First-principles data

| Crystal | Space group | System | Functional | Remark | Result |
|---|---|---|---|---|---|
| BN | F-43m | missing N atom next to Be incorporated on the B sublattice (v(N)–Be(B)), charge 0, atom: N with 3 B at 1.52 to 1.54 Å and 1 Be at 1.63 Å, 1.6 Å from the defect | PBEsol ΔSCF on r2SCAN geometries | such values missed their lab check | core-level N 1s binding-energy shift (relative to the perfect crystal) -0.94 eV |
| In on the As site near the interface of HfO2 on In-terminated InAs(001) | - | 1.1 Å into the InAs from interface 2, the lower cation-terminated (001) face of InAs against HfO2, at a site bonded to 4 In | HISS | one site in one model; includes a wider rearrangement of the stack; not converged with the cell's size; the same calculation in HSE06 missed its lab check | effective correlation energy U (charge +3) -0.94 eV |